Simulation summary

| crystal | symmetry | system | theory | result |
|---|---|---|---|---|
| ordered Sn0.5Ge0.5O2(010) surface | P2_1/c | d_slab = 9.4 Å | MACE-MPA-0 (machine-learned potential) | surface energy γ 0.96 J/m^2 |
| KSbS2(001) surface | C2/c | d_slab = 8.8 Å | r²SCAN | CBM depth below vacuum 3.16 eV |